Formula; Space group; Case; Method; Remark; Result
hydroxylated monoclinic HfO2(001), with 7.6 bridging OH per nm²; -; "band of the antisymmetric Hf-O stretch of O bonded to two Hf and Mo (mixed with the antisymmetric Mo-O stretch of O bonded to two Hf and Mo; the higher in wavenumber of 2 such; one mode per cell) at the reacting site after the step O-H* + O-MoO2Cl* → (O)2MoO2* + HCl (earlier: MoO2Cl2 binds at O-H and loses Cl as HCl), 1.1 nm² cell"; GGA-PBEsol; "such values missed their lab check in r2SCAN+rVV10; the product may have lower forms"; harm. freq. 637 1/cm
a-In–Ga–Zn–O with cation ratio In:Ga:Zn = 2:1:3; -; "Zn atom (bonded to 4 O; to 5 O without the defect; 2.52 Å from the defect) at an O vacancy (charge 0; the missing O was bonded to 2 In, 1 Ga and 1 Zn; nearest metals In at 2.3 Å, In at 2.4 Å, Zn at 2.5 Å, Ga at 3.0 Å and Zn at 3.2 Å)"; r2SCAN meta-GGA; "not checked against measurements; a learned potential made the glass; with the core hole its sign may differ"; "initial-state Zn 1s core-level shift (CLS) from the mean Zn binding energy in the defect-free film -0.02 eV; initial-state zinc 1s core-electron binding energy minus that of the same atom without the defect -0.16 eV"
rhombohedral InGaZnO₄ (R3m) with Mn substituting for 11.1% of the Zn (1.4×10²¹ dopants per cm³); -; crystal with separate Ga and Zn layers, neutral dopants in a periodic supercell, undoped r2SCAN lattice parameters, without SOC; TASK on r²SCAN geometries; not checked against measurements; "mag. moment/dopant 5 μB; Mn local moment 4.56 μB; contribution of Mn's neighbours to the magnetic moment 0.09 μB"
α-cristobalite SiO₂(101) with a surface NH₂ density of 4.9 nm⁻²; -; etch step (*O)3SiF + HF(g) + NH3(g) → (*O)2SiF2 + *OH + NH3(g) (HF breaking the Si-O back bond, with NH3 as the proton's relay), computational cell spanning 1.63 nm² in the surface plane; r²SCAN+rVV10; the surface is metastable, as it has a lower form; "new Si-F bond length in the product 1.58 Å; new O-H bond length in the product 0.97 Å"
H-covered Ge(110); -; "reaction GaCl3(g) + H* → GaCl2* + HCl(g) (exchange with a surface group; the two bonds swap partners) at a surface Ge atom, 1.36 nm² cell"; transition-state theory on HSE06-D3(BJ)//r²SCAN+rVV10; not checked against measurements; "common logarithm of the barrier-crossing frequency per free site, in s⁻¹, from the gas at 1 Torr and 300 °C -2.9; common logarithm of the barrier-crossing frequency per free site, in s⁻¹, from the gas at 1 Torr and 400 °C -2.1; common logarithm of the barrier-crossing frequency per free site, in s⁻¹, from the gas at 1 Torr and 500 °C -1.5; log10[k(300 °C)/s⁻¹], starting from the adsorbed state 1.6; log10[k(400 °C)/s⁻¹], starting from the adsorbed state 3.4; log10[k(500 °C)/s⁻¹], starting from the adsorbed state 4.6"
adsorbate-free Ir(111); -; "surface Ir atom (bonded to 9 Ir, and to Mo of the adsorbate; 0.1 Å above the adsorbate-free surface's top heavy atom) beside the adsorbed product of the step MoCl5 → MoCl4* + Cl*, at a coverage of 0.98/nm²"; r²SCAN ΔSCF on r²SCAN+rVV10 geometries; "its lab check passed, but had no case like this; the product may have lower forms"; "E_B(Ir 4f7/2) (E_F = 0, calibrated to one experimental line) 60.87 eV; E_B(Ir 4f7/2) − E_B(substrate Ir 4f7/2) 0.06 eV; initial-state Ir 4f7/2 chemical shift referenced to the substrate signal -0.13 eV; core-hole screening contribution to the Ir 4f7/2 BE shift relative to the substrate signal 0.19 eV"
wurtzite GaN; P63mc; Fe on Ga's site next to P on N's site, charge -1, spin 2, about Cs symmetry, nucleus: P with 3 Ga at 2.20 Å and 1 Fe at 2.25 Å, part of the defect, 2.25 Å from the atom with the most spin; HSE06 hybrid DFT; the isotropic part lacks core polarization; "isotropic ³¹P hyperfine coupling constant 56.6 MHz; anisotropic part of the ³¹P hyperfine tensor, (A∥ − a_iso)/2 4.01 MHz"
a-In–Ga–Zn–O with cation ratio In:Ga:Zn = 1:2:1; -; "Zn atom (bonded to 5 O; to 4 O without the defect; 3.43 Å from the defect) at interstitial H (charge +1; as a hydroxyl; nearest metals Ga at 2.4 Å, Ga at 2.8 Å, Ga at 2.8 Å, Zn at 2.8 Å and Ga at 2.9 Å)"; r2SCAN meta-GGA; "not checked against measurements; a learned potential made the glass; includes a lasting rearrangement of the glass; without the cell's charged background, about 0.2 eV higher per unit of positive charge; with the core hole its sign may differ"; "initial-state Zn 1s core-level shift (CLS) from the mean Zn binding energy in the defect-free film 0.23 eV; initial-state zinc 1s core-electron binding energy minus that of the same atom without the defect 0.09 eV"